Simulation summary

- Rb6Ba2Pd (P-3m1): r2SCAN+rVV10 current spin polarization P (majority minus minority) 0.00 %, rms Fermi velocity 6.18 10⁵ m/s, lowest intraband plasma frequency over all polarization directions 2.53 eV, resistivity–MFP product 30.7 10⁻¹⁶ Ω m², ρ × λ (best axis) 26.1 10⁻¹⁶ Ω m², product of bulk resistivity and mean free path along the least favourable axis 47.0 10⁻¹⁶ Ω m²
- SrGaO3 (Pm-3m): r2SCAN current spin polarization P (majority minus minority) -100 %, lowest intraband plasma frequency over all polarization directions 2.80 eV, highest Drude plasma frequency along any direction 2.80 eV, resistivity–MFP product 16.3 10⁻¹⁶ Ω m², ρ × λ (best axis) 16.3 10⁻¹⁶ Ω m², product of bulk resistivity and mean free path along the least favourable axis 16.3 10⁻¹⁶ Ω m²
- Sn4SbTe7 (P-3m1, trigonal): r2SCAN current spin polarization P (majority minus minority) 0.00 %, lowest intraband plasma frequency over all polarization directions 2.82 eV, highest Drude plasma frequency along any direction 2.94 eV, resistivity–MFP product 30.8 10⁻¹⁶ Ω m², ρ × λ (best axis) 29.7 10⁻¹⁶ Ω m², product of bulk resistivity and mean free path along the least favourable axis 31.4 10⁻¹⁶ Ω m²
- AgBi3 (Imm2): r2SCAN+rVV10 current spin polarization P (majority minus minority) 0.00 %, rms Fermi velocity 9.45 10⁵ m/s, lowest intraband plasma frequency over all polarization directions 4.88 eV, resistivity–MFP product 14.1 10⁻¹⁶ Ω m², ρ × λ (best axis) 10.3 10⁻¹⁶ Ω m², product of bulk resistivity and mean free path along the least favourable axis 19.7 10⁻¹⁶ Ω m²
- Cs6Rb2Pd (Fm-3m): r2SCAN+rVV10 current spin polarization P (majority minus minority) 0.00 %, rms Fermi velocity 3.12 10⁵ m/s, lowest intraband plasma frequency over all polarization directions 1.69 eV, resistivity–MFP product 59.0 10⁻¹⁶ Ω m², ρ × λ (best axis) 59.0 10⁻¹⁶ Ω m², product of bulk resistivity and mean free path along the least favourable axis 59.0 10⁻¹⁶ Ω m²
- Cs2RbBaBi4O12 (P4/mmm, tetragonal): r2SCAN+rVV10 current spin polarization P (majority minus minority) 0.00 %, rms Fermi velocity 8.41 10⁵ m/s, lowest intraband plasma frequency over all polarization directions 2.04 eV, resistivity–MFP product 63.5 10⁻¹⁶ Ω m², ρ × λ (best axis) 55.0 10⁻¹⁶ Ω m², product of bulk resistivity and mean free path along the least favourable axis 91.9 10⁻¹⁶ Ω m²
- Ti4C3 (C2/m, monoclinic): r2SCAN current spin polarization P (majority minus minority) 0.00 %, lowest intraband plasma frequency over all polarization directions 2.42 eV, highest Drude plasma frequency along any direction 4.38 eV, resistivity–MFP product 15.9 10⁻¹⁶ Ω m², ρ × λ (best axis) 10.9 10⁻¹⁶ Ω m², product of bulk resistivity and mean free path along the least favourable axis 29.8 10⁻¹⁶ Ω m²
- Ni3Sn-type ZrNi3: r2SCAN current spin polarization P (majority minus minority) 0.00 %, lowest intraband plasma frequency over all polarization directions 2.16 eV, highest Drude plasma frequency along any direction 2.87 eV, resistivity–MFP product 31.2 10⁻¹⁶ Ω m², ρ × λ (best axis) 18.1 10⁻¹⁶ Ω m², product of bulk resistivity and mean free path along the least favourable axis 48.8 10⁻¹⁶ Ω m²
- MgTi3N4 (Pm-3m, cubic): r2SCAN current spin polarization P (majority minus minority) 0.00 %, lowest intraband plasma frequency over all polarization directions 5.61 eV, highest Drude plasma frequency along any direction 5.61 eV, resistivity–MFP product 11.0 10⁻¹⁶ Ω m², ρ × λ (best axis) 11.0 10⁻¹⁶ Ω m², product of bulk resistivity and mean free path along the least favourable axis 11.0 10⁻¹⁶ Ω m²
- NiNb4Te4 (Pbam, orthorhombic): r2SCAN+rVV10 current spin polarization P (majority minus minority) 0.00 %, plasma frequency ratio (largest/intermediate) 5.0
- Po2Te3 (C2/m, monoclinic): r2SCAN+rVV10 current spin polarization P (majority minus minority) 0.00 %, rms Fermi velocity 12.87 10⁵ m/s, lowest intraband plasma frequency over all polarization directions 1.87 eV, resistivity–MFP product 15.3 10⁻¹⁶ Ω m², ρ × λ (best axis) 9.9 10⁻¹⁶ Ω m², product of bulk resistivity and mean free path along the least favourable axis 143.2 10⁻¹⁶ Ω m²
- Bi2O3F (Pn-3m): r2SCAN+rVV10 current spin polarization P (majority minus minority) -65 %, rms Fermi velocity 2.20 10⁵ m/s, lowest intraband plasma frequency over all polarization directions 1.88 eV, resistivity–MFP product 30.9 10⁻¹⁶ Ω m², ρ × λ (best axis) 30.9 10⁻¹⁶ Ω m², product of bulk resistivity and mean free path along the least favourable axis 30.9 10⁻¹⁶ Ω m²
- filled skutterudite YFe4P12: r2SCAN current spin polarization P (majority minus minority) 0.00 %, lowest intraband plasma frequency over all polarization directions 1.60 eV, highest Drude plasma frequency along any direction 1.60 eV, resistivity–MFP product 38.7 10⁻¹⁶ Ω m², ρ × λ (best axis) 38.7 10⁻¹⁶ Ω m², product of bulk resistivity and mean free path along the least favourable axis 38.7 10⁻¹⁶ Ω m²
- CdAl3Sb4 (I-42m, tetragonal): r2SCAN current spin polarization P (majority minus minority) 0.00 %, lowest intraband plasma frequency over all polarization directions 2.78 eV, highest Drude plasma frequency along any direction 3.09 eV, resistivity–MFP product 27.2 10⁻¹⁶ Ω m², ρ × λ (best axis) 25.6 10⁻¹⁶ Ω m², product of bulk resistivity and mean free path along the least favourable axis 31.0 10⁻¹⁶ Ω m²
- Pt2Cu4Zn (C2/m, monoclinic): r2SCAN current spin polarization P (majority minus minority) 0.00 %, lowest intraband plasma frequency over all polarization directions 5.86 eV, highest Drude plasma frequency along any direction 6.45 eV, resistivity–MFP product 10.2 10⁻¹⁶ Ω m², ρ × λ (best axis) 9.3 10⁻¹⁶ Ω m², product of bulk resistivity and mean free path along the least favourable axis 11.0 10⁻¹⁶ Ω m²
- Li2Ti3Sb3 (P63/mcm, hexagonal): r2SCAN current spin polarization P (majority minus minority) 0.00 %, lowest intraband plasma frequency over all polarization directions 0.71 eV, highest Drude plasma frequency along any direction 0.98 eV, resistivity–MFP product 81.2 10⁻¹⁶ Ω m², ρ × λ (best axis) 73.6 10⁻¹⁶ Ω m², product of bulk resistivity and mean free path along the least favourable axis 102.4 10⁻¹⁶ Ω m²